DFT results

rock salt cesium chloride (110), 7.3 Å thick film
functional: HSE06
electron affinity χ: 1.18 eV

GeSi4C4Sn (space group Cm), Al substituting for Si (site 1 of 4), 1 in 12
functional: r²SCAN
remark: doubtful
substitution energy E_sub: -0.82 eV

4H-SnS2 (space group P63mc), sheet, 4 layers
functional: PBE+D3(BJ)
remark: doubtful
IP: 6.61 eV
lab value: SnS2 (P-3m1): ionisation energy 6.44 eV (single crystal, 300 K, slight surface contamination, possible band bending, XPS)

orthorhombic BaTaNb2O6 (space group Amm2, #38), neutral Nb self-interstitial, 30-atom supercell, elemental reference states
functional: PBE
remark: doubtful: it includes the strain energy of another functional's geometry
energy of formation: 3.05 eV

ZrTiN (space group Cmmm), neutral Zr vacancy, 24-atom cell
functional: PBE
DOS within ~0.4 eV of EF: 0.632 states/eV per atom

cubic Sn3PbF8 (space group Pm-3m, #221)
functional: PET-MAD-S 1.6 (machine-learned potential)
modulus of rigidity (Hill average): 21.78 GPa
E_VRH: 59.82 GPa
highest Γ-point phonon frequency of the simulation cell: 327.9 cm^-1
Poisson's ratio (Voigt–Reuss–Hill average): 0.373
polycrystalline longitudinal sound velocity: 4.250 km/s
polycrystalline transverse sound velocity: 1.911 km/s

trigonal Hf2Zr2SnS10 (space group P-3m1, #164), neutral Li at an interstitial site, 45-atom supercell, elemental reference states
functional: r²SCAN
remark: doubtful: it includes the strain energy of another functional's geometry
energy of formation: -1.54 eV

CaF2-type nickel disilicide, neutral missing Ni atom, nickel-rich, 24 atoms/cell
functional: MACE-MPA-0 (machine-learned potential)
energy of formation: 2.31 eV

cubic ordered Hf0.75Ti0.25N (space group Pm-3m, #221), Nb on the Ti site, substitution level 1/4
functional: LAK
remark: doubtful
DOS within ~0.4 eV of EF: 0.346 states/eV per atom

GeSiO4 (space group Cmmm), Ag substituting for Si, 1 in 4
functional: PBE+D3(BJ)
remark: doubtful
total spin moment ms of the cell: 0.500 μ_B
largest atomic spin magnetic moment: 0.172 μ_B

Al5BN4P2 (space group P3m1)
functional: revTPSS
DOS within ~0.4 eV of EF: 0.115 states/eV per atom

cubic AuIn2 (110) (space group Fm-3m, #225), 4.6 Å thick film
functional: PBEsol
workfunction: 4.32 eV

rock-salt ZrN (space group Fm-3m), (110) surface, 8.1 Å film
functional: PBE
DOS within ~0.2 eV of EF: 0.545 states/eV per atom

tetragonal Ta3VO10 (space group P-4, #81), neutral missing Ta atom (6-fold site), 28-atom supercell
functional: PBEsol
remark: doubtful: the moment doesn't fit the electron count, so bands are partly filled on this k-mesh
total spin moment ms of the cell: 4.894 μ_B
largest atomic spin magnetic moment: 1.352 μ_B

trigonal selenium (space group P3121, #152), substitutional Sb, doped with 11.1% antimony
functional: PBE+D3(BJ)
a-axis lattice constant: 4.029 Å
unit-cell edge length c: 5.188 Å
⟨d⟩ from the doped site to its 2 NNs: 2.671 Å
relative change in volume per atom: -0.528 %

θ-tantalum nitride (11-20), 10.2 Å thick film
functional: PBE
remark: doubtful: it includes the strain energy of another functional's geometry
γ_surf: 3.17 J m⁻²

hexagonal LaCu2 (11-20) (space group P6/mmm, #191), 8.6 Å thick film
functional: PBEsol
DOS within ~0.2 eV of EF: 0.796 states/eV per atom

WO3 (space group P4/nmm), Cl substituting for O (next to 1 W), 1 in 24
functional: PBE
a-axis lattice constant: 5.332 Å
unit-cell edge length c: 4.263 Å
avg. dopant–NN distance: 2.377 Å
relative change in volume per atom: 5.647 %

TaWS2Se2 (space group P3m1), Br substituting for Se (next to 3 W), 1 in 8
functional: r2SCAN+rVV10
remark: doubtful: the cells may differ in a second way, such as a distortion that only some of them made, so their differences needn't come from the stated change
DOS within ~0.4 eV of EF: 0.383 states/eV per atom

hexagonal ordered Sc0.5Al0.5N (11-20) (space group P-6m2, #187), 5.2 Å thick film
functional: HSE06
IP: 4.18 eV

trigonal NbMo2 (10-10) (space group P-3m1, #164), 10.5 Å thick film
functional: PBE
remark: doubtful: the cells may differ in a second way, such as a distortion that only some of them made, so their differences needn't come from the stated change
DOS within ~0.2 eV of EF: 1.036 states/eV per atom

trigonal HfZrVN3 (space group P3m1, #156)
functional: PBE
remark: doubtful
bulk modulus B0: 257 GPa

tetragonal lanthanum oxyiodide (space group P4/nmm, #129), neutral missing O atom, 24-atom supercell, elemental reference states
functional: MACE-MPA-0 (machine-learned potential)
energy of formation: 6.81 eV

NiGa2S4 (space group P-3m1), sheet, 2 layers
functional: vdW-DF-cx
workfunction: 4.30 eV